First-principles data

At the r²SCAN level, an O atom (bonded to 3 In at 2.06 to 2.09 Å) in amorphous In-Zn oxide (In:Zn = 2:1) (defect-free, quenched sample 8) (remark: such values missed their lab check; a learned potential made the glass) shows a ¹⁷O C_Q of 5.18 MHz and an asymmetry parameter of the nuclear quadrupole interaction of 0.33.